crystal	space group	system	theory	calculated VBM–CBM gap [eV]	experiment
Ca₄MgIn₃	No. 166	-	r²SCAN	0.00	-
B3 MgSe	-	-	r²SCAN	3.33	band gap 4.0 eV (zincblende)
Ti₂WS₂Se₄	No. 156	in the Nb₂WS₂Se₄ lattice	r²SCAN+D3(BJ)	0.00	-
BeCu₂ZrS₄	No. 42	-	mBEEF	1.50	-
PbCd2SSe2	Imm2	-	GGA-PBEsol	0.98	-
In₃Se₂S	No. 156	under an applied pressure of 3 GPa	r²SCAN+D3(BJ)	1.02	-
LuOF	No. 166	in the DyOF lattice	HSE	6.46	-
Ba₂FePtO₆	No. 225	biaxial ε∥ = +0.8%, (110) plane	GGA-PBEsol	0.00	-
PtCu₆Pb	No. 187	-	WC	0.00	-
SnAu₂SbBi₂	No. 8	under an applied pressure of 1 GPa	GGA-PBEsol	0.00	-
ordered Mn₈Si₀.₅Ge₀.₅	No. 12	-	HSE	0.00	-
MgTe	No. 136	-	RS-DDH	3.57	MgTe (phase not stated): band gap 3.49 eV